Y7Ag3 (P63mc, #186)
functional: r²SCAN
maximum on-site magnetic moment: 0.25 Bohr magnetons
magnetisation μ_0M: 0.09 T
magnitude of the spin polarisation P at the Fermi energy: 19 %

Al54PN53 (R3, #146)
functional: r²SCAN
mean atomic volume: 10.6 Å³/atom

Mg5ZrPd6 (Immm), (100) surface
functional: r²SCAN
E_surf: 1.22 J/m^2

MgCdSeS (P3m1)
functional: HSE
mean atomic volume: 25.9 Å³/atom

Pt2Cu2Be (I4/mmm, #139), (001)-oriented surface
functional: r²SCAN
r²SCAN adsorption energy of H: -0.133 eV

InAlN2 (P3m1)
functional: r²SCAN
theoretical E_g: 1.37 eV
observed: Al0.5In0.5N (alloy, wurtzite, P63mc): optical gap 2.56 eV (film, sputtered on sapphire, degenerate n-type 10^20-10^21 cm-3, Burstein-Moss shifted)

trirutile-type NiTa2O6
functional: harmonic phonons (r2SCAN+U, with PBEsol+U's Born charges)
lowest ω_opt(Γ) (r2SCAN+U, < 0 if imaginary): 28 1/cm
r2SCAN+U maximum zone-center phonon frequency without the nonanalytic correction: 886 1/cm
minimum phonon frequency over cell-doubling q-points calculated with r2SCAN+U (negative values indicate imaginary modes): 23 1/cm
imaginary soft-mode frequency from r2SCAN with a Hubbard U correction (most negative value, 0 if none): 0 1/cm
highest lattice vibrational frequency from r2SCAN with a Hubbard U correction: 886 1/cm
r²SCAN+U mean phonon frequency ⟨ω⟩: 367 1/cm

MgZnSn2As4 (I-4), Rh on Sn's site
functional: r2SCAN+rVV10, against HSE06's band edges
donor ionization energy: 0.64 eV
acceptor level above the VBM: 0.68 eV
depth of the defect's deepest level from the nearer band edge: 0.34 eV
peak emission energy E_em of the defect: 0.48 eV
classical capture barrier height in the configuration coordinate diagram: 0.38 eV